Simulation summary

Task: estimate the r2SCAN result for the (331) surface of Ba2CdNbO6 in Fm-3m.
Answer: surface energy per unit area 0.69 J/m2

Q: What does PBEsol, harmonic give for marcasite-type osmium diantimonide (element: Sb)?
A: The softest optical mode frequency at q = 0 in GGA-PBEsol (negative if unstable) is 93 1/cm, the highest Γ-point phonon frequency without LO-TO splitting (PBEsol) is 233 1/cm, the lowest phonon frequency at cell-doubling q-points (PBEsol, negative if imaginary) is 56 1/cm, the most negative imaginary-mode wavenumber calculated with the PBEsol functional (0 if none) is 0 1/cm, the ω_max (PBEsol phonons) is 240 1/cm and the ⟨ωph⟩ from PBEsol is 154 1/cm.

Task: estimate the HSE06 result for MgBe2O3 in Imm2.
Answer: net magnetic moment μ 0.00 μB/atom

Task: estimate the r2SCAN's bands fitted to HSE06's (with spin-orbit coupling) result for SnS in P41212 (temperature: 600, bands: hse06, doping: 19).
Answer: HSE06+SOC band gap of the bands used (negative for band overlap) 1.01 eV